Simulation summary

the bond-breaking step MoOCl3* → MoCl3* + O* on oxygen-precovered molybdenum (110), 10.7 O nm⁻² (slab area 1.12 × 10⁻¹⁴ cm² per cell) was studied in harmonic transition-state theory on r²SCAN+rVV10//rev-vdW-DF2 (remark: the same calculation in rev-vdW-DF2 missed its lab check on clean surfaces' barriers; the layer has a lower arrangement that the search missed; the barrier may be far too high, as the path may not begin at the reactant's lowest pose; the layer rearranges into a higher form than its reference, and a lower one may exist; only an estimate, as no saddle converged; may be too fast, as any rise to the separated fragments isn't counted), where its log10 of the reactive sticking coefficient at 300 °C, neglecting site blocking by the layer equals 0.0.